Compound, Space group, System, Functional, Result
Co2AlPb2, P-3m1, -, PBEsol, ΔH_f 0.1 eV atom⁻¹
LiScTaCoCu2Al3, Pm, +1.6% biaxial strain in the (001) plane, PBEsol, average volume per atom 15 Å³/atom
Sc3RhIr2Ge3, Amm2, -, SevenNet-l3i5 (machine-learned potential), bulk modulus K 144 GPa
BiAs3Se6, P21/m, +1.5% biaxial strain in the (001) plane, evGW0@r2SCAN, computed smallest direct gap 1.143 eV
Cu2AlInO4, R-3m, on the lattice of Cu2InGaO4, r2SCAN, electron band mass 0.66 m_0
Bi8TeSe3O2, Pm, -, mBEEF, computed bandgap energy 0.0 eV
Sr2Zn4GeSi3, P-4m2, -, PET-MAD-S 1.6 (machine-learned potential), c44 35.57 GPa; Poisson's ratio (Voigt–Reuss–Hill average) 0.272; isotropic aggregate V_P 4.654 km/s; isotropic aggregate V_S 2.604 km/s; θ_D from elastic constants 321.6 K
CBrN, I4mm, at 2 GPa, HSE06+BSE, ground-state direct-exciton binding energy 1.988 eV; energy of the first bright exciton 4.326 eV; R at 589 nm 8.857 %; index of refraction n for 589 nm light 1.847